Simulation summary

When AuAgF4 [I4/mcm, #140] is calculated with DFT (r2SCAN), the mean net atomic charge of Ag from Bader analysis is 0.90 e, the mean net atomic charge of Au from Bader analysis is 1.51 e and the mean net atomic charge of F from Bader analysis is -0.60 e.
We ran DFT (r2SCAN) on Ag3CuCa2 [Fmmm, #69] and found that its CIELAB lightness is 87, its a* is -4, its yellowness (b*) is 7 and its CIELAB chroma C* is 8.